First-principles data

At the mBJ level, Zn6Te5O [P31m] shows a hole effective mass (harmonic mean over directions) of 0.363 m0. According to PBEsol, Ni [I4/mmm] has a net spin moment of 0.59 μ_B/atom. In the lab, Ni (fcc, Fm-3m) shows a saturation moment per atom of 0.604 μB (0 K). At the MS2 level, InAlSbAs [P3m1] shows a calculated bandgap energy of 0.00 eV. According to PBEsol, Mo$_5$Ag$_2$ [No. 69] ((001)-plane biaxial strain: -1.5%) has a mean atomic volume of 15.4 Å³ per atom.